Simulation summary

rev-vdW-DF2//r²SCAN+rVV10 run on a-SiO₂ (F coverage: 4.1 nm⁻²), reaction Mo(PhEt)2 → Mo(PhEt)* + PhEt (Mo(PhEt)2 = bis(ethylbenzene)molybdenum), 1.45 nm² of surface per supercell (remark: r2SCAN+rVV10 missed its lab check on barriers; a lower path may exist; a structure isn't fully relaxed; one patch of a glass that a learned potential made; the products lie above the transition state; the slab has a lower form) finished: transition-state energy (relative to the separated reactants) = 1.41 eV
optB88-vdW//r²SCAN+rVV10 run on Si(100)-(2×1), with one NH2 and one H on each dimer, and every NH2 on the same side of the row, reaction MoO2Cl2 → MoOCl2* + O*, 1.18 nm² cell (remark: not checked against measurements; its electronic state is in doubt) finished: reaction energy (from the separated reactants to the adsorbed products, with the surface annealed) = -2.26 eV
transition-state theory on r²SCAN+rVV10 run on bare Mo(110), (cyclopentadienyl)indium adsorbed on a full inhibitor layer of aniline (bound by aniline → C6H6N* + ½ H2; 2.6 per nm²), less one molecule per cell,, 1.54 nm² cell, gas at 10 Pa (remark: not checked against measurements; with estimated vibrations) finished: log10 of the equilibrium fractional coverage by the intact molecule, ignoring reactions (250 °C) = 0.0
r²SCAN+rVV10 run on a-Si₃N₄ surface bearing 4.3 NH₂ groups and 4.3 NH groups per nm², reaction [C2H4S2]H* + Hf(NMe2)4 → [C2H4S2]Hf(NMe2)3* + HNMe2 (Hf(NMe2)4 = tetrakis(dimethylamido)hafnium) at a full inhibitor layer of 1,2-ethanedithiol (bound by ethanedithiol + NH2* → C2H5S2* + NH3; 3.4 per nm²), less one molecule per cell,, 1.16 nm² of surface per supercell (remark: not checked against measurements; its edge-sharing tetrahedra may be unusually reactive; one patch of a glass that a learned potential made; the reference layer relaxed to a lower form; the slab has a lower form) finished: transition-state energy (relative to the separated reactants) = -0.75 eV, activation barrier (from the adsorbed state) = 0.22 eV, reaction energy (from the separated reactants to the adsorbed products) = -1.66 eV, reaction energy (from the separated reactants to the separated products) = -1.09 eV
transition-state theory on optB88-vdW//r²SCAN+rVV10 run on a-Ta₂O₅ slab with 4.7 surface OH per nm², reaction C2H5O* + H2 → EtOH + H* at a full inhibitor layer of ethanol (bound by EtOH + OH* → C2H5O* + H2O; 4.7 per nm²), surface cell area 1.27 nm², p = 10 Pa (remark: r2SCAN+rVV10 missed its lab check on layers' densities and losses; one patch of a glass that a learned potential made; the slab has a lower form; with estimated vibrations) finished: Arrhenius activation energy of desorption of the gaseous product (250 °C) = 0.77 eV, log10 of the rate constant of desorption of the gaseous product in s⁻¹ (250 °C) = 10.5
optB88-vdW//r²SCAN+rVV10 run on bare C54-TiSi₂(001) slab, reaction MoO2Cl2 → MoO2Cl* + Cl* at a full inhibitor layer of bis(dimethylamino)dimethylsilane (bound by SiMe2(NMe2)2 → SiC4H12N* + C2H6N*; 1.3 per nm²), 1.57 nm² of surface per supercell (remark: not checked against measurements; the slab has a lower form) finished: reaction energy (from the separated reactants to the adsorbed products) = -5.38 eV
r²SCAN+rVV10 run on pristine TiN(100), inhibitor layer of benzoic acid (bound by PhCOOH → C7H5O2* + ½ H2), 1.78 nm² slab cell, inhibitor loading 0.6 molecules/nm² (remark: its electronic state is in doubt) finished: work function = 3.00 eV
transition-state theory on r²SCAN+rVV10 run on W(110) (clean surface), reaction C2F3O* + H2 → C2HF3O + H* at a full inhibitor layer of CF3COOH (bound by CF3COOH → C2OF3* + O* + ½ H2; 3.4 per nm²), surface cell area 1.48 nm², p = 10 Pa (remark: this method missed its lab check on layers' densities and losses; the loss may only thin the layer) finished: log10 of the net rate per site in s⁻¹, ignoring competing reactions (150 °C) = -18.7, log10 of the net rate per site in s⁻¹, ignoring competing reactions (250 °C) = -11.5, log10 of the net rate per site in s⁻¹, ignoring competing reactions (350 °C) = -7.1, log10 of the net rate per site in s⁻¹, ignoring competing reactions (450 °C) = -4.9
ωB97M-V//r²SCAN+rVV10 run on a-HfO₂ slab with 6.7 surface OH per nm², reaction [C6H5N]H* + Y(MeCp)3 → [C6H5N]Y(MeCp)2* + MeCpH (Y(MeCp)3 = tris(methylcyclopentadienyl)yttrium) at a full inhibitor layer of aniline (bound by aniline + OH* → C6H6N* + H2O; 4.2 per nm²), 1.19 nm² of surface per supercell (remark: not checked against measurements; from a constrained structure, not a true saddle; one patch of a glass that a learned potential made) finished: transition-state energy (relative to the separated reactants) = 2.70 eV, activation barrier (from the adsorbed state) = 3.73 eV
transition-state theory on rev-vdW-DF2//r²SCAN+rVV10 run on a-Al₂O₃ slab with 7.2 surface OH per nm², reaction O-H* + MoCl5 → O-MoCl4* + HCl at a full inhibitor layer of FC6H4NH2 (bound by FC6H4NH2 + OH* → C6H5NF* + H2O; 3.6 per nm²), surface cell area 1.11 nm², p = 10 Pa (remark: not checked against measurements; from a constrained structure, not a true saddle; one patch of a glass that a learned potential made; the adsorbed precursor is ionized, so this holds only at about one per cell; the slab has a lower form; with estimated vibrations) finished: log10 of the net rate per site in s⁻¹, ignoring competing reactions (250 °C) = -12.0, log10 of the net rate per site in s⁻¹, ignoring competing reactions (400 °C) = -9.9, log10 of the net rate per site in s⁻¹, ignoring competing reactions (550 °C) = -8.5
transition-state theory on rev-vdW-DF2//r²SCAN+rVV10 run on Cu(111) (clean surface), reaction [C5H7O2]* + HfCp(OMe)3 → OMe* + [C5H7O2]Hf(C5H5)(OMe)2* (HfCp(OMe)3 = (cyclopentadienyl)trimethoxohafnium) at a full inhibitor layer of acetylacetone (enol) (bound by Hacac → C5H7O2* + ½ H2; 2.7 per nm²), surface cell area 1.48 nm², p = 10 Pa (remark: not checked against measurements; a higher saddle may lie on the way; a product has no bond to the surface, and might desorb; an unconfirmed saddle; the product can fall back, so it assumes a further step that takes 1 s; with estimated vibrations) finished: log10 of the net rate per site in s⁻¹, ignoring competing reactions (150 °C) = -10.2, log10 of the net rate per site in s⁻¹, ignoring competing reactions (250 °C) = -9.4, log10 of the net rate per site in s⁻¹, ignoring competing reactions (350 °C) = -10.2
transition-state theory on r²SCAN+rVV10 run on Ru(0001), with a full layer of H in fcc hollows, reaction Hf(MeCp)2Me(OMe) → C14H19HfO* + H* (by C-H scission; Hf(MeCp)2Me(OMe) = methoxo(methyl)bis(methylcyclopentadienyl)hafnium), 1.01 nm² cell, gas at 10 Pa (remark: this method missed its lab check on sticking probabilities; another reaction may be faster; assumes that the H is carried off; crowded by its periodic images) finished: log10 of the net rate per site in s⁻¹, ignoring competing reactions (150 °C) = -9.8, log10 of the net rate per site in s⁻¹, ignoring competing reactions (250 °C) = -8.3, log10 of the net rate per site in s⁻¹, ignoring competing reactions (350 °C) = -7.3, log10 of the net rate per site in s⁻¹, ignoring competing reactions (450 °C) = -6.5